PET-OMAD-S+D3(BJ) (machine-learned potential) gives an isolated sheet of BiGaTa₂Se₈ (space group #3) (1 ML) a cleavage energy of 0.70 J/m^2.
PBE+D3(BJ) predicts that a sheet of In6Te2Se3S (space group Cm) (2 layers) has a cleavage energy of 0.29 J/m^2.
r²SCAN+D3(BJ) gives a sheet of Sn3S2Se4 (space group C2/m) (1 layer) a cleavage energy of 0.29 J/m^2.
SevenNet-0+D3(BJ) (machine-learned potential) predicts that an isolated sheet of rhombohedral WS₂ (2-layer) has a cleavage energy of 0.53 J/m^2.